Simulation summary

| Crystal | Symmetry | Case | Theory | Remark | Result |
|---|---|---|---|---|---|
| Si | Fd-3m, No. 227 | recoil event initiated on the silicon sublattice, bonded to 4 Si, 144-atom cell at 0 K, kicked about 3° off [221], 19° from pointing at a bonded neighbour, on a line that passes 0.8 Å from the Si atom 2.2 Å ahead, one trajectory after a recoil of 15.7 eV | DFT-r2SCAN | not checked against measurements | trajectory maximum of E_pot − E_pot(perfect crystal) 13.69 eV |
| MgO | Fm-3m, No. 225 | recoil event initiated on the magnesium sublattice, bonded to 6 O, 184-atom cell at 0 K, kicked about 3° off [111], 52° from pointing at a bonded neighbour, on a line that passes 0.2 Å from the O atom 3.6 Å ahead, one trajectory after a recoil of 67.5 eV | DFT-r2SCAN | not checked against measurements | trajectory maximum of E_pot − E_pot(perfect crystal) 45.91 eV |
| AlN | P63mc, No. 186 | recoil event initiated on the nitrogen sublattice, wurtzite structure, bonded to 4 Al, 192-atom cell at 0 K, kicked about 3° off [10-10], 59° from pointing at a bonded neighbour, on a line that passes 0.5 Å from the Al atom 3.6 Å ahead, one trajectory after a recoil of 15.7 eV | RPBE on r²SCAN geometries | not checked against measurements | trajectory maximum of E_pot − E_pot(perfect crystal) 12.90 eV |
| CSi | P63mc, No. 186 | recoil event initiated on the silicon sublattice, 4H polytype, on one of the polytype's inequivalent sites, bonded to 4 C, 192-atom cell at 0 K, kicked along [0.83 -1 0.17 -0.06], 51° from pointing at a bonded neighbour, on a line that passes 0.6 Å from the C atom 3.6 Å ahead, one trajectory after a recoil of 51.4 eV | DFT-r2SCAN | not checked against measurements | trajectory maximum of E_pot − E_pot(perfect crystal) 40.76 eV |
| N4Si3 | - | recoil event initiated on the nitrogen sublattice, β-Si3N4 structure, on a threefold axis, bonded to 3 Si, 182-atom cell at 0 K, kicked about 3° off the line of one of its bonds, away from that neighbour, 58° from pointing at a bonded neighbour, 92° from the c axis, on a line that passes 1.2 Å from the N atom 2.5 Å ahead, one trajectory after a recoil of 17.2 eV | HSE06 on r²SCAN geometries | not checked against measurements | trajectory maximum of E_pot − E_pot(perfect crystal) 14.89 eV |
| N2OSi2 | - | recoil event initiated on the nitrogen sublattice, sinoite structure, axes c < b < a, bonded to 3 Si, 200-atom cell at 0 K, kicked along [0.34 0.45 -1], 51° from pointing at a bonded neighbour, on a line that passes 1.3 Å from the Si atom 1.1 Å ahead, one trajectory after a recoil of 17.2 eV | PBEsol on r²SCAN geometries | not checked against measurements | trajectory maximum of E_pot − E_pot(perfect crystal) 13.89 eV |
| GeSi | F-43m, No. 216 | recoil event initiated on the silicon sublattice, bonded to 4 Ge, 144-atom cell at 0 K, kicked about 3° off [111], 3° from pointing at a bonded neighbour, on a line that passes 0.1 Å from the Ge atom 2.4 Å ahead, one trajectory after a recoil of 15.7 eV | HSE06 on r²SCAN geometries | not checked against measurements | trajectory maximum of E_pot − E_pot(perfect crystal) 13.82 eV |
| HfO2 | - | recoil event initiated on the oxygen sublattice, monoclinic baddeleyite structure, axes a < b < c, β = 99°, bonded to 4 Hf, 192-atom cell at 0 K, kicked about 3° off the line of one of its bonds, towards that neighbour, 3° from pointing at a bonded neighbour, 53° from the c axis, on a line that passes 0.1 Å from the Hf atom 2.1 Å ahead, one trajectory after a recoil of 35.7 eV | RPBE on r²SCAN geometries | not checked against measurements; the pseudopotentials are a few % off in the closest collision | trajectory maximum of E_pot − E_pot(perfect crystal) 32.86 eV |
| Al2O3 | - | recoil event initiated on the oxygen sublattice, corundum structure, bonded to 4 Al, 190-atom cell at 0 K, kicked about 3° off the line of one of its bonds, away from that neighbour, 45° from pointing at a bonded neighbour, 60° from the c axis, on a line that passes 1.0 Å from the O atom 4.5 Å ahead, one trajectory after a recoil of 35.7 eV | PBEsol on r²SCAN geometries | not checked against measurements | trajectory maximum of E_pot − E_pot(perfect crystal) 24.12 eV |
| Ge | Fd-3m | recoiling Ge atom, bonded to 4 Ge, 144-atom cell at 0 K, kicked along [0.69 1 -0.38], 54° from pointing at a bonded neighbour, on a line that passes 1.3 Å from the Ge atom 4.5 Å ahead, one trajectory after a recoil of 27.1 eV | r²SCAN molecular dynamics | - | ΔE_pot at 669.98 fs (relative to the pristine crystal) 12.49 eV |
| O2Si | - | recoil event initiated on the oxygen sublattice, α-quartz structure, bonded to 2 Si, 180-atom cell at 0 K, kicked along [1 -0.75 -0.25 0.2], 66° from pointing at a bonded neighbour, on a line that passes 1.4 Å from the O atom 3.0 Å ahead, one trajectory after a recoil of 17.2 eV | r²SCAN molecular dynamics | may be off, as a trajectory didn't conserve energy well | ΔE_pot at 3.14 fs (relative to the pristine crystal) 0.91 eV; ΔE_pot at 3.95 fs (relative to the pristine crystal) 1.31 eV; ΔE_pot at 5.58 fs (relative to the pristine crystal) 2.18 eV; ΔE_pot at 8.15 fs (relative to the pristine crystal) 3.97 eV; ΔE_pot at 13.05 fs (relative to the pristine crystal) 8.20 eV; ΔE_pot at 19.73 fs (relative to the pristine crystal) 10.93 eV |
| C | Fd-3m, No. 227 | recoil event initiated on the carbon sublattice, bonded to 4 C, 184-atom cell at 0 K, kicked along [0.69 1 -0.38], 54° from pointing at a bonded neighbour, on a line that passes 0.8 Å from the C atom 4.3 Å ahead, one trajectory after a recoil of 46.9 eV | RPBE on r²SCAN geometries | not checked against measurements | trajectory maximum of E_pot − E_pot(perfect crystal) 36.69 eV |